Simulation summary

Calculations on ordered Ga₀.₇₅Al₀.₂₅As (space group Pmm2, no. 25) with HSE06@PBE yield a computed energy gap of 1.56 eV. Measurements on Ga0.75Al0.25As (alloy, F-43m) find a band gap of 1.81 eV (film, 300 K, direct, reflectivity).

Calculations on Nb₃TaAs₂P₂ (space group Pmm2, no. 25) (ε_biax = -2.4% in the (001) plane) with DFT-r2SCAN yield a computed energy gap of 0.00 eV.

Calculations on Ti₅Cr₂N₇ (titanium chromium nitride) (space group C2/m, no. 12) (C2/m ordered phase, 33% dissimilar pairs) with DFT-r2SCAN yield a computed energy gap of 0.00 eV.

With HSE03, we obtain for Ge₂N₂O (space group Cmc2₁, no. 36) (ε_biax = +3% in the (001) plane) a computed energy gap of 3.28 eV.

With vdW-DF-cx, we obtain for AgInTe2 (space group R3m) (+1.6% biaxial strain in the (11-20) plane) a computed energy gap of 0.00 eV. When unstrained AgInTe2 (I-42d) is measured, the band gap is 1.0 eV (bulk).

With HSEsol, we obtain for Pb2BiVO6 (space group Amm2) a computed energy gap of 2.02 eV.

With DFT-PBE, we obtain for InAl₅P₆ (indium aluminum phosphide) (space group Cm, no. 8) (-3% [010] uniaxial strain) a computed energy gap of 1.47 eV.

Calculations on orthorhombic caesium lead bromide with DFT-PBEsol yield a computed energy gap of 2.76 eV.

With HSE06@PBE, we obtain for diamond (carbon) a computed energy gap of 5.28 eV. As measured, it has a band gap of 5.4 eV (diamond, 298 K).

Calculations on PbAl2TiO6 (space group P4/mmm) with DFT-HSE06 yield a computed energy gap of 1.25 eV.

With PBE0, we obtain for ordered Sn₀.₂₅Ge₀.₇₅Se (space group Pm, no. 6) (ε_biax = -3% in the (001) plane) (remark: doubtful: the step to a band edge, which was taken from another method's bands, may not hold here) a computed energy gap of 1.12 eV.

Calculations on a two-dimensional structure of PbSrPBr with PBEsol+D3 yield a computed energy gap of 1.51 eV.